Calculated properties

DFT-PBEsol predicts that the (001) surface of YRu4P2 (P42/mnm) (7.5 Å film) has an electronic density of states near the Fermi level (within about 0.2 eV) of 1.073 states/eV per atom.